First-principles data

Task: estimate the r²SCAN with semicore states result for an O atom (bonded to 2 In and 2 Ga at 1.88 to 2.45 Å) in amorphous phase of In-Ga-Zn-O with 3:2:1 cation stoichiometry (quenched, defect-free, sample ID 4) (remark: such values missed their lab check; a learned potential made the glass).
Answer: ¹⁷O QCC (C_Q) 2.62 MHz

Q: What does r²SCAN+rVV10 give for the band of the Al-N stretch of NH2 bonded to Al (mixed with the motion of the slab's own bonds; the lower in wavenumber of 2 such; 5 modes per cell) at the reacting site before the step N-H* + HfCl4 → N-HfCl3* + HCl on AlN(10-10) with NH2 and H coadsorbed one per site on all first-layer Al and N atoms respectively (0.9 nm² supercell)?
A: The ω_harm (lowest mode of the band) is 706 cm-1 and the ν̃_harm of the band's highest-wavenumber component is 723 cm-1.

Task: estimate the DFT-HSE06 result for O-site C paired with Hf-site W (C(O)–W(Hf)) in HZO (HfZrO4) in Pc, monoclinic (polar orthorhombic phase, Hf and Zr in alternate (001) planes, charge +1, spin 1/2, on the O site with 2 Hf and 1 Zr at a mean 2.11 Å, about C1 symmetry, nucleus: C with 1 W at 1.85 Å, 1 Hf at 2.36 Å and 1 Zr at 2.36 Å, part of the defect and with the most spin) (remark: this charge is never the stable one).
Answer: carbon-13 contact hyperfine coupling 30.1 MHz, b(¹³C) (where A∥ = a + 2b) 43.8 MHz, Voronoi spin population of the atom 0.525 electrons, N_s↑ − N_s↓ in the atom's PAW sphere 0.013 electrons and p-orbital spin population in the atom's PAW sphere 0.251 electrons

Q: What does DFT-HSE06 give for Al-site Re (Re(Al)) in Al7GaN8 in Cm, monoclinic (ordered alloy, Wyckoff position 4b, coordinated by 4 N at an average distance of 1.89 Å)?
A: The r_min(Re–N), charge state q = -2 is 1.77 angstrom and the off-center displacement of Re (charge state -2) is 0.63 angstrom.

Task: estimate the DFT-HSE06 result for O-site vacancy in amorphous quaternary In–W–Zn–O, In:W:Zn = 3:1:2 (5-site average, 2 In + 2 Zn around O, E_F = E_CBM, chemical potential from ½O2) (remark: a learned potential made the glass; not checked against measurements; single trapped electrons weren't searched, and may be lower in hybrids).
Answer: formation energy of the defect in the +2 charge state 3.80 eV

Task: estimate the harmonic transition-state theory on r²SCAN+rVV10//rev-vdW-DF2 result for the reaction Ru(CH3)Cp(CO)2* → Ru(CH2)Cp(CO)2* + H* on Ru(0001) precovered with 6.3 CH3 per nm² (1.59 nm² surface supercell) (remark: the same calculation in rev-vdW-DF2 missed its lab check on clean surfaces' barriers; the layer rearranges into a higher form than its reference, and a lower one may exist; the barrier may be too high, as the path starts above the reactants' lowest state; the search may have missed a lower arrangement of the layer; may be too fast, as any rise to the separated fragments isn't counted).
Answer: lg(k_fwd/s⁻¹) at 200 °C 6.6, lg(k_fwd/s⁻¹) at 300 °C 7.7 and lg(k_fwd/s⁻¹) at 400 °C 8.5

Q: What does DD-r²SCAN give for Be on Zr's site in monoclinic ZrO2 in P21/c (net spin 0 μB at charge 0 and 1 μB at charge -1, in a metastable form at charge 0) (remark: it has rearranged away from the named sites; the same atoms are lower as another defect; a lower electronic state was found; one charge is never the lowest (negative U); the host also self-traps holes; from an extrapolated curve; such barriers missed their lab check, and real ones can be far lower)?
A: The Marcus barrier for hole capture in charge state -1 is 0.26 eV.

Task: estimate the r²SCAN on r²SCAN+rVV10 geometries result for a C atom (in C4H10InO3; bonded to 2 H, C and In) of the adsorbed product of the step O-InEt2* + O3 → O-InEt(OOOEt)* (earlier: InEt3 binds at O-H and loses Et as C2H6) on α-cristobalite SiO2 (101) with silanol number α_OH = 4.9 nm⁻² (single silanols) (areal coverage of 0.61 per square nanometer) (remark: the product may have lower forms).
Answer: C Bader charge (ground state) -0.33 e, final-state Bader charge of C, including the core-hole charge -1.15 e and Bader electron gain ΔN of the adsorbate in response to core ionization (overestimates the transferred charge) 0.13

Task: estimate the PW6B95-D3(BJ)//ωB97X-D3(BJ) result for the gas-phase protolysis SiI(CH3)2(N(CH3)2) + HI → SiI2(CH3)(N(CH3)2) + CH4 (remark: the same calculation in ωB97M-V missed its lab check on activation energies).
Answer: enthalpy of the singlet transition state relative to the separated reactants at 298 K 155.7 kJ/mol

Q: What does HSE06 on r²SCAN+rVV10 geometries give for the polar Pca2₁ phase of ZrO2 with 12.5 cat.% Y and compensating vacancies on 3.12% of O sites (-2% biaxial strain relative to the polar phase's (001) plane, lowest-energy orientation for this phase, one Zr28Y4O62 SQS cell) (remark: not checked against measurements; a more distorted form of the stress-free polar phase is lower)?
A: The HOMO offset relative to the polar Pca2_1 film, with levels aligned at the anions is -0.10 eV and the conduction band minimum relative to that of the polar Pca21 film (aligned at the anions) is -0.15 eV.

Task: estimate the r²SCAN+rVV10 result for TiO2(001) (anatase, initially bare) after HCl adsorption to a surface coverage of 5.5 per square nanometer (surface unit cell of 1.28 nm²) (remark: a rebuilt layer, which a real surface needn't reach; the starting surface has a lower form).
Answer: E_v of the slab's upper half relative to E_vac -7.95 eV and conduction band minimum of the slab's upper half relative to vacuum -5.35 eV

Q: What does DFT-r2SCAN give for an extra F atom in amorphous W4N (in one cell, at the highest saddle of the easiest endless path, with nearby atoms W 2.03, W 2.11, W 2.12, W 2.58 Å away) (remark: a learned potential made the glass)?
A: The imaginary local-mode frequency of F with the host fixed, lowest of three is 40 cm-1, the second-highest of the three vibrational frequencies of F in the frozen host is 367 cm-1 and the highest of the three local vibrational mode (LVM) frequencies of F in the frozen host is 561 cm-1.